First-principles data

According to r2SCAN+rVV10, the reaction P-O + HBr → P-Br + H-O of one molecule with one P-O bond in borophosphosilicate glass with a 3:2:14 molar ratio of boron to phosphorus to silicon (model composition Si28B6P4O75) (at one 1.58 Å bond picked for a low transition state and for a low product, with the attacked P bonded to 4 O, and the leaving O to 1 P and 1 Si at an angle of 137° to the bond, in the product) (remark: the glass is a bond-switching model) has a QTAIM charge of the attacked P center of 3.34 e, a net Bader charge on the departing O of -1.48 e, a Bader charge on the Br atom of the molecule of -0.36 e and a partial charge (Bader) on the transferred H of 0.67 e.